splitting of SiICH3* into CH3* and SiI* on the silicon-terminated (021) face of ZrSi2 (c the shortest axis, b the longest)
functional: rev-vdW-DF2
remark: this method missed its lab check
activation barrier from the adsorbed reactant: 1.35 eV

GaN(10-10), with one F on each top Ga and one H on each top N, surface Ga atom (bonded to 3 N, and to Cl of the adsorbate; 1.6 Å below the adsorbate-free surface's top heavy atom) beside reacted HfCl4 (turned into Cl4FHf (with F from the slab, on F and Ga)), coverage 1.01 per nm²
functional: PBEsol ΔSCF on r²SCAN+rVV10 geometries
remark: its lab check passed, but had no case like this; its calibration, in a metal, may not carry over; other products may be lower
core-level Ga 2p3/2 binding energy (from the vacuum level of the adsorbate-free surface, calibrated to one measured line): 1123.83 eV

tetragonal SrTiO3 [#140], manganese dopant on a titanium site, charge 0, spin 3/2, about C1 symmetry, nucleus: Mn with 6 O at 1.86 to 1.96 Å, part of the defect and with the most spin
functional: hybrid DFT (HSE06)
remark: some of the distortion may be the host's own; its structure isn't quite that of the measured centre
net spin on the atom (in its Voronoi cell): 2.887 electrons
net s spin on the atom (in its PAW sphere): 0.015 electrons
net p spin on the atom (in its PAW sphere): 0.027 electrons
net d spin on the atom (in its PAW sphere): 2.853 electrons

pristine iridium (111) substrate, N atom (bonded to 2 C and Hf) of intact adsorbed HfCp(NMe2)3, coverage 0.98 per nm²
functional: r²SCAN ΔSCF on r²SCAN+rVV10 geometries
remark: its lab check passed, but had no case like this; partly dissociated, with a bond stretched by over 18%; the hole is probably overscreened in this small cell; a charge-transfer final state, so the main line may lie higher
core-level N 1s binding energy (from the Fermi level, calibrated to one measured line): 397.59 eV